Calculated properties

rev-vdW-DF2 predicts that the reaction CH3CH* + O* → CH2CH* + OH* on Ru(10-15) (remark: not checked against measurements) has a ΔE_rxn (species adsorbed separately) of 0.01 eV.

r2SCAN+rVV10//rev-vdW-DF2 predicts that Rh(CH3CH(CH2)CH3)(CO)2* → Rh(CO)2* + CH3CH(CH2)CH3* on the Al/Rh-terminated RhAl(110) surface (remark: this method puts whole depositions too far uphill) has a ΔE_rxn (species adsorbed separately) of -0.27 eV.

rev-vdW-DF2//r2SCAN+rVV10 gives the reaction [C2F3O2]* + Ru(EtCp)2 → EtCp* + [C2F3O2]Ru(EtCp) (Ru(EtCp)2 = bis(ethylcyclopentadienyl)ruthenium) at a full inhibitor layer of CF3COOH (bound by CF3COOH + OH* → C2O2F3* + H2O; 3.4 per nm²) on amorphous SiO2 surface with an OH density of 4.1 nm⁻² (supercell area of 1.45 nm²) (remark: not checked against measurements; one patch of a glass that a learned potential made; the slab has a lower form) an energy change of reaction from isolated reactants to adsorbed products of 1.99 eV and a reaction energy to the fully separated products, referenced to the separated reactants of 2.31 eV.

rev-vdW-DF2 gives the surface reaction HI_ads + F_ads → HF_ads + I_ads on W(110) (remark: not checked against measurements) a ΔE_rxn (species adsorbed separately) of -0.78 eV.

r2SCAN+rVV10//rev-vdW-DF2 predicts that the reaction HCOOH* → COOH* + H* on Rh(211) (remark: not checked against measurements; the slab's lower magnetic state isn't used) has a ΔE_rxn (species adsorbed separately) of -0.69 eV.

r2SCAN+rVV10 gives the etch step *MoI2 + *I → MoI3(g) (the Mo is an adatom, and takes I from the terrace) on Mo(110) with its terrace covered by 3.6 I per nm² (cell area 1.12 nm²) (remark: not checked against measurements; another form of the site takes a further ligand with no barrier; the open-shell product is less sure) a ΔE to the separated products of 6.69 eV.

r2SCAN+rVV10//rev-vdW-DF2 gives the reaction SiClN(C(CH3)(NCH3))(CH3)* → SiN(C(CH3)(NCH3))(CH3)* + Cl* on Ru/Si-terminated CsCl-type RuSi(110) (remark: not checked against measurements) a ΔE_rxn (species adsorbed separately) of 0.94 eV.

RPBE//rev-vdW-DF2 predicts that the reaction Mo(N(CH3)2)* → Mo* + N(CH3)2* on Si-terminated hexagonal MoSi2(10-11) (remark: this method puts whole depositions too far uphill) has a ΔE_rxn (species adsorbed separately) of 0.76 eV.

RPBE//r2SCAN+rVV10 gives the etch step (*Si)2SiCl2 → the surface without it + SiCl2(g) (SiCl2 leaving; once the site has reacted with 1 Cl2) on Si(111), with one Cl on each top Si atom (1.15 nm² cell) (remark: r2SCAN+rVV10 missed its lab check on desorption; an adsorbed atom starts beneath the surface; includes the strain of a crowded layer) a ΔE to the separated products of -1.41 eV.

optB88-vdW//r2SCAN+rVV10 predicts that the reaction Mo(NtBu)2(NMe2)2 → Mo(NtBu)2(NMe2)* + NMe2* (Mo(NtBu)2(NMe2)2 = bis(tert-butylimido)bis(dimethylamido)molybdenum) on clean C54-TiSi2(001) (supercell area of 1.57 nm²) (remark: not checked against measurements; other bonds change too; the slab has a lower form) has a reaction energy to the adsorbed products relative to the separated reactants (annealed surface) of -4.92 eV.